DFT results

Crystal	Space group	Method	Remark	Total magnetic moment per atom [μ_B/atom]
Pd2Cu	I4/mmm	r2SCAN	-	0.00
Ti2SnN	P63/mmc	r2SCAN	-	0.00
cubic LiBa4Lu3H6O6	No. 229	r2SCAN	-	0.00
Li15GdCO7	Cm	r2SCAN	the magnetic order is undecided	0.29
monoclinic Ca2Gd3Bi3TeO13	No. 12	r2SCAN	the magnetic order is undecided	0.00
KBaZrSbO6	P4/nmm	r2SCAN	-	0.00
tetragonal MoO(AsO4)	No. 85	r2SCAN+U	-	0.00
trigonal Ba2Zr2CdAl7	No. 164	r2SCAN	-	0.00
trigonal SrCaMg4N4	No. 164	HSE06	-	0.00
orthorhombic CsNaSbClF6	No. 36	r2SCAN	-	0.00
tetragonal Hf5Tl2Te2	No. 139	r2SCAN+rVV10	-	0.00
monoclinic Co7PtAs16O48	No. 12	r2SCAN+U	the magnetic order is undecided	0.04